Calculated properties

Crystal & Space group & Case & Theory & Result & lab value \\
\hline
AgHg2GaSe4 & Cm & - & HSE & theoretical E$_{gap}$ 0.4 eV & - \\
C2 Ta1 Ti1 & I4$_1$/amd & - & r²SCAN & bulk elastic modulus 303 GPa & - \\
stannite silver zinc tin sulfide & - & temperature: 300 & GGA-PBEsol & PBEsol phonon thermal conductivity in the c direction at 300 K from the Boltzmann transport equation 1.36 W/(m·K) & - \\
CuHg2AlTe4 & I-4 & temperature: 300, mass of: Hg, mass: 65.4 & Boltzmann equation in r2SCAN+rVV10, with Hg's mass set to 65.4 & average lattice thermal conductivity at 300 K (BTE, r2SCAN) with the atomic mass of one element changed 2.10 W/(m·K); largest principal value of the r2SCAN BTE lattice thermal conductivity tensor at 300 K with the mass of one element artificially altered 2.11 W/(m·K); κ$_{lat}$ along the lowest-conductivity axis (T = 300 K, BTE, r²SCAN, mass of one atomic species changed) 2.06 W/(m·K); ratio of κ$_{ph}$ along the most conductive direction to that along the least conductive at 300 K with one element assigned a different mass (Boltzmann transport, r²SCAN meta-GGA) 1.03; isotopically pure average lattice thermal conductivity at 300 K (r2SCAN, BTE, one element's mass changed) 2.11 W/(m·K); average frequency-normalised phonon broadening at 300 K from Boltzmann transport in r2SCAN with a modified mass for one element 2.81 % & - \\
Ag2 Zn3 & C2/m & - & r2SCAN+rVV10 & total magnetic moment per atom 0.0 μB per atom & - \\
zircon lutetium orthovanadate & - & - & HSE & ion-clamped dielectric constant 3.83; frequency of the lowest Γ-point optical mode 105 cm-1; highest optical phonon frequency for q → 0 including the nonanalytic term 995 cm-1 & - \\
Ba2LaRuO6 & C2/m & - & HSE & theoretical smallest valence-to-conduction band separation at the same k-point 2.55 eV; theoretical fundamental gap including spin–orbit effects 2.41 eV & - \\
Ni1 Sc6 Te2 & P-62m & - & Meep, on r2SCAN+rVV10 & wire-grid PER at 365 nm 24.8 dB; optical transmission through the wire-grid polarizer (WGP) at 365 nm 65 % & - \\
Ga1 O9 Ta3 & Pmc2$_1$ & - & r2SCANh & theoretical smallest valence-to-conduction band separation at the same k-point 4.29 eV; mass per unit volume 8.05 g/cm^3; formation energy with respect to competing phases 101 meV/atom & - \\
N1 Si1 Ti3 & Cmcm & - & r²SCAN & mass per unit volume 4.74 g/cm^3; formation energy with respect to competing phases -38 meV/atom; cohesive energy 5.99 eV/atom; DOS at E$_F$ 0.46 per eV per atom & - \\
Au3 Cs3 P2 & R-3m & - & r2SCAN+rVV10 & shear modulus of elasticity 8 GPa; elastic modulus (E) 22 GPa & - \\
SrAl2Si2O8 & C2/c & - & HSE & theoretical E$_{gap}$ 6.6 eV & - \\
LiBC & P63/mmc & - & QSGW with the vertex & QP energy gap at the vertex-corrected QSGW level 1.87 eV; vertex-corrected QSGW direct band gap 2.19 eV & - \\
O14 Sb2 Sr3 V3 & P-1 & - & r²SCAN & shear modulus of elasticity 30 GPa; elastic modulus (E) 75 GPa & - \\
Hg1 S4 Sn1 Tl2 & I-42m & - & HSE & theoretical smallest valence-to-conduction band separation at the same k-point 1.50 eV; theoretical fundamental gap including spin–orbit effects 1.27 eV & - \\
Mg3 N4 Si1 Sr1 & I4$_1$/a & - & r2SCANh & theoretical E$_{gap}$ 3.9 eV & optical gap = 3.9 eV (tetragonal, UCr4C4-type) \\
Ca6RuO8 & Fm-3m & - & r²SCAN & largest atomic magnetic moment 1.18 μB; magnetisation μ$_{0M}$ 0.00 T & - \\
Ca1 Co1 F6 & R-3 & temperature: 300, grain: 20 & Boltzmann equation in r2SCAN+U & average frequency-normalised phonon broadening at 300 K from r2SCAN+U Boltzmann transport calculations 6.28 %; wave-like tunneling fraction of the lattice thermal conductivity at 300 K from the Boltzmann transport equation with r2SCAN+U 19.87 % & - \\
AuSbSe & Pca21 & - & phonons at Γ and the response to a field (r2SCAN+D4) & AMSET input static dielectric constant ε$_0$ 19.3; effective phonon energy for polar optical scattering 16 meV & - \\
Ba3 Cd1 O1 & I4/mcm & - & r2SCAN+rVV10 & theoretical E$_{gap}$ 0.0 eV & - \\
AgGa3As2Se2 & P-4m2 & - & perturbation theory (r2SCAN) & ε$_∞$ used in AMSET 9.9 & - \\
bismuth niobate & Pnna & - & AMSET without the carriers' screening of phonons (r2SCAN's bands fitted to HSE06's, with spin-orbit coupling) & AMSET hole drift mobility at T = 600 K 1 cm²/Vs; p-type PF_max (AMSET, 600 K) 3.9 μW/(cm K²); S (AMSET, p = 10¹⁹ cm⁻³, T = 600 K) 523 uV/K; p-type zT_max at 600 K for an assumed κ$_{lat}$ 0.21; AMSET hole mobility along the second-best axis at 600 K 1 cm²/Vs; Fröhlich scattering rate for holes in the pristine material at 600 K 532.7 per ps & - \\
Cl1 La1 O4 W1 & Pnma & - & r²SCAN & total magnetic moment per atom 0.0 μB per atom & - \\
Y2Rh3Ga5 & Ibam & (010) surface & r²SCAN & surface energy σ 1.4 J/m^2 & - \\
Ba3 O9 Ru2 Zr1(10-12) surface & P6$_3$/mmc & - & r²SCAN & surface energy σ 1.3 J/m^2 & - \\
Ni2 O9 V4 & Cc & - & Meep, on r2SCAN+U with the gap of HSE06 & wire-grid PER at 248 nm 20.8 dB; optical transmission through the wire-grid polarizer (WGP) at 248 nm 53 % & - \\
ordered As$_2$Te$_{1.5}$Se$_{1.5}$ & R3m & - & AMSET without the carriers' screening of phonons (r2SCAN's bands fitted to HSE06's, with spin-orbit coupling) & doping-optimised p-type AMSET power factor along the most favourable axis at 600 K 21.3 μW/(cm K²); σ (p = 10¹⁹ cm⁻³, 600 K, AMSET) 25 S/cm; AMSET-calculated mobility at 600 K for a hole concentration of 10¹⁹ cm⁻³ 15 cm²/Vs & - \\
In1 Pd5 Se1 & P4/mmm & - & r2SCAN+rVV10 & ΔE$_f$ -0.4 eV/atom & - \\
Ga2 Zr3 & P4/mbm & - & r²SCAN & largest atomic magnetic moment 0.57 μB; magnetisation μ$_{0M}$ 0.00 T; magnitude of the spin polarization at the Fermi level 0.00 %; energy gain of the FM state over the most stable alternative spin configuration -37 meV per magnetic atom & - \\
stannite-type Cu$_2$CdSiTe$_4$ & - & - & Boltzmann equation in r2SCAN+rVV10 & lattice thermal conductivity anisotropy ratio κ$_{max}$/κ$_{min}$ at 300 K (BTE, r2SCAN) 1.28; lowest directional κ$_L$ at 300 K (r2SCAN, phonon BTE) 4.25 W/(m·K); mode-averaged phonon linewidth normalized by frequency at 300 K in r2SCAN with van der Waals corrections 1.6 %; directionally averaged lattice thermal conductivity κ$_L$ at 300 K from the r2SCAN phonon BTE 5.04 W/(m·K) & - \\
Ca2CoTaO6 & P21/c & - & r2SCAN+U & atomic volume 11 Å³ per atom & - \\
Ag1 Se2(100) surface & Pa-3 & - & r2SCAN+rVV10 & surface energy σ 0.4 J/m^2 & - \\